Simulation summary

Formula & Symmetry & System & Method & Result \\
\hline
CoCrF6 & R-3, no. 148 & - & PBEsol & C13 34.10 GPa; C33 115.8 GPa; C44 59.42 GPa; maximum atom-resolved spin moment 2.838 μB; Poisson's ratio (Hill) 0.114; longitudinal acoustic velocity (polycrystalline average) 4.754 km/s \\
Bi4Au3AgO8 & R-3m, no. 166 & - & LDA & calculated direct band gap 0.465 eV \\
GaZnCuIr & I-4m2, no. 119 & - & r2SCAN & lattice parameter along the a axis 3.821 angstrom; c 7.305 angstrom; density 12.17 g/cm3; average nearest-neighbour interatomic distance 2.643 angstrom \\
Zn2Ag3CuSi2S8 & P1, no. 1 & ε_[010] = +2%, uniaxial & MACE-MPA-0+D3(BJ) (machine-learned potential) & E_strain 1.297 meV/atom; longitudinal stress in uniaxial tension (+) or compression (−) 1.066 GPa \\
WSi7C8 & P3m1, no. 156 & - & LDA & mean density of states in a window of roughly ±0.4 eV centred on EF 0.121 states/eV per atom \\
TiCr2NiO6 & R3, no. 146 & - & rigid-ion Morse (force field) & volume 10.0 Å³/atom \\
Sb3InTe6 & R3m, no. 160 & - & r2SCAN+D3(BJ) & volume 32.3 Å³/atom \\
ScAl3N4 & P-43m & - & r2SCAN & median ħω of optical transitions 7.662 eV; energy relative to the Amm2 ordering -8.373 meV/atom \\
GaAu2S3 & Cc, no. 9 & - & LDA & mean density of states in a window of roughly ±0.4 eV centred on EF 0.268 states/eV per atom \\
PtTi2Se6 & C2/m, no. 12 & - & r2SCAN+D3(BJ) & minimum distance from Se to its nearest neighbors 2.511 angstrom; longest Se–X distance (X = first-shell neighbor) 2.564 angstrom \\
W5Ge & Cmmm & - & BEEF-vdW & mean density of states in a window of roughly ±0.2 eV centred on EF 0.730 states/eV per atom \\
thortveitite-type In2Si2O7 & - & ε_[001] = +0.8%, uniaxial & HSE06 & calculated direct band gap 4.808 eV; E_strain 0.330 meV/atom; longitudinal stress in uniaxial tension (+) or compression (−) 1.262 GPa \\